First-principles data

We ran HSE06 on a pair made of C at the O position and Nb at the Hf position in m-hafnium oxide (charge 0, spin 1/2, on the O site with 4 Hf at a mean 2.20 Å, about C1 symmetry, nucleus: O with 3 Hf at 2.04 to 2.15 Å, 2.9 Å from the atom with the most spin) (remark: this charge is never the stable one) and found that its isotropic ¹⁷O hyperfine coupling a is -8.26 MHz, its axial ¹⁷O hyperfine coupling b (A∥ = a + 2b) is -4.03 MHz, its quadrupole coupling eQVzz/h of ¹⁷O is -0.68 MHz, its field-gradient asymmetry η is 0.47, its net spin on the atom (in its Voronoi cell) is 0.027 electrons and its net s spin on the atom (in its PAW sphere) is 0.001 electrons. We ran r2SCAN ΔSCF on r2SCAN+rVV10 geometries on a C atom (bonded to 3 H and C; one of 6 alike) of intact adsorbed Mo(NtBu)2(NMe2)2 on clean (111) surface of copper (coverage 0.67 × 10¹⁴ cm⁻²) (remark: not checked against measurements) and found that its initial-state part of the C 1s shift (relative to C bonded to 3 H and C in gaseous Mo(NtBu)2(NMe2)2, after adding the adsorbate-free surface's work function) is 1.61 eV. We ran r2SCAN+rVV10 on rev-vdW-DF2 geometries on an ordered monolayer of the alkyne C12H5F17 (R-C≡CH → RCC* + ½ H2, R = 1H,1H,2H,2H-perfluorodecyl) on (111) face of bare nickel (surface density 2.75 molecules per nm², 1 in each cell) (remark: not checked against measurements; uncertain by about 0.2 μB) and found that its change in the ferromagnetic slab's spin moment on coating is -1.4 μB per molecule. When a Si atom (in Cl5Si2; bonded to 2 Cl and Si, and to O of the surface) of reacted Si2Cl6 (split into Cl5Si2 (on O) and Cl (on Zn)) on hydroxylated (0001) slab of wurtzite ZnO (bridging OH: 5.6 nm⁻²) (coverage 0.92 × 10¹⁴ cm⁻²) is calculated with r2SCAN on r2SCAN+rVV10 geometries (remark: the slab has an unscreened polarization field; other products may be lower), the Bader charge of Si (ground state) is 2.56 e, the Bader charge of Si (with the core hole, counting its charge) is 1.68 e and the adsorbate's gain of Bader electrons with the core hole (which overstates the charge transfer) is 0.32.